{"formula": "Zn2ZrF8", "sg": "C2/m", "case": "(001) face, 4.3 Å thick film", "xc": "SCAN+rVV10", "ionization potential (IP) [eV]": 8.72}